Computed values

- In2Te2S (space group Imm2): r2SCAN+rVV10 and r2SCAN strongest infrared line 333 cm-1, strongest infrared line's intensity 473 km/mol, total infrared intensity 1128 km/mol, highest polar longitudinal frequency 359 cm-1
- Ga3Li4Si3O12Br sodalite: r²SCAN strongest infrared line 909 cm-1, strongest infrared line's intensity 4266 km/mol, total infrared intensity 12957 km/mol, highest polar longitudinal frequency 1010 cm-1
- MoGaO3 (space group C2/c): r2SCAN+U and HSE06 strongest infrared line 620 cm-1, strongest infrared line's intensity 567 km/mol, total infrared intensity 3376 km/mol, highest polar longitudinal frequency 806 cm-1
- SnGeS2 (space group Pmn21): r2SCAN+rVV10 and r2SCAN strongest infrared line 188 cm-1, strongest infrared line's intensity 898 km/mol, total infrared intensity 2619 km/mol, highest polar longitudinal frequency 331 cm-1
- Nb3YS6 (space group P63/mcm): r²SCAN strongest infrared line 181 cm-1, strongest infrared line's intensity 334 km/mol, total infrared intensity 1395 km/mol, highest polar longitudinal frequency 427 cm-1
- Ga2MnF6 (space group C2/c): r2SCAN+U and HSE06 strongest infrared line 510 cm-1, strongest infrared line's intensity 473 km/mol, total infrared intensity 2247 km/mol, highest polar longitudinal frequency 634 cm-1
- Bi4Sr12PN3 (space group Im-3m): r2SCAN+rVV10 and r2SCAN strongest infrared line 200 cm-1, strongest infrared line's intensity 9022 km/mol, total infrared intensity 17507 km/mol, highest polar longitudinal frequency 430 cm-1
- ZrYF7 (space group P21): r²SCAN strongest infrared line 499 cm-1, strongest infrared line's intensity 711 km/mol, total infrared intensity 3646 km/mol, highest polar longitudinal frequency 638 cm-1
- Li12Na2KCsSi4O16 (space group I4/m): r²SCAN strongest infrared line 946 cm-1, strongest infrared line's intensity 2622 km/mol, total infrared intensity 18017 km/mol, highest polar longitudinal frequency 1009 cm-1
- CdSrK2Sb2 (space group Pmc21): r2SCAN+rVV10 and r2SCAN strongest infrared line 124 cm-1, strongest infrared line's intensity 256 km/mol, total infrared intensity 840 km/mol, highest polar longitudinal frequency 168 cm-1
- U3NiO10 (space group P-1): r2SCAN+U and HSE06 strongest infrared line 721 cm-1, strongest infrared line's intensity 2811 km/mol, total infrared intensity 15549 km/mol, highest polar longitudinal frequency 925 cm-1
- manganese(II) hydrogen sulfate (space group P21/c): r2SCAN+U and HSE06 strongest infrared line 3262 cm-1, strongest infrared line's intensity 2906 km/mol, total infrared intensity 10564 km/mol, highest polar longitudinal frequency 3334 cm-1
- Rb2SnO2 (space group P212121): r²SCAN strongest infrared line 492 cm-1, strongest infrared line's intensity 629 km/mol, total infrared intensity 2122 km/mol, highest polar longitudinal frequency 624 cm-1
- LiTlO2 (space group I41/amd): r²SCAN strongest infrared line 420 cm-1, strongest infrared line's intensity 1072 km/mol, total infrared intensity 3009 km/mol, highest polar longitudinal frequency 552 cm-1
- GaInAsP (space group R3m): r2SCAN+rVV10 and r2SCAN strongest infrared line 302 cm-1, strongest infrared line's intensity 600 km/mol, total infrared intensity 1183 km/mol, highest polar longitudinal frequency 342 cm-1
- cotunnite-type barium bromide: r2SCAN+rVV10 and r2SCAN strongest infrared line 85 cm-1, strongest infrared line's intensity 57.6 km/mol, total infrared intensity 283 km/mol, highest polar longitudinal frequency 171 cm-1